Crystal	Space group	Case	Functional	Remark	Result
In₃Ga₄P₆As	No. 160	-	optB88-vdW	doubtful: it includes the strain energy of another functional's geometry	E_f -0.3 eV atom⁻¹
BaSr₂ZnSi₂O₈	No. 164	-	PBEsol+U	-	average volume per atom 13 Å^3/atom
SrBiAsO₆	No. 149	biaxially strained by +2.4% in the (0001) plane	DSH	-	computed E_g (direct) 4.355 eV
AlBN₂	No. 160	biaxially strained by +1% in the (0001) plane	PET-MAD-S 1.6 (machine-learned potential)	-	energy relative to the unstrained structure 2.807 meV/atom; average in-plane stress (σ_xx + σ_yy)/2 (tensile > 0) 5.593 GPa
scheelite LuNbO₄	-	biaxially strained by +1% in the (001) plane	PET-MAD-S 1.6 (machine-learned potential)	-	energy relative to the unstrained structure 2.492 meV/atom; average in-plane stress (σ_xx + σ_yy)/2 (tensile > 0) 3.300 GPa
NaAlSnSe₄	No. 82	-	DFT (PBEsol)	-	orientationally averaged electronic relative permittivity ε_r,∞ 5.951; n_∞ (orientational average) 2.439; birefringence (n_e − n_o) -0.016
CsKCd₂P₂	No. 12	-	HISS	-	average volume per atom 30 Å^3/atom
Zr₄InSnN₂	No. 187	-	PET-OMat-S (machine-learned potential)	-	E_f -1.1 eV atom⁻¹